DFT results

## CoSi (Pnma), (100) surface, 7.9 Å film
PBEsol+DMFT results
calculated band gap: 0.00 eV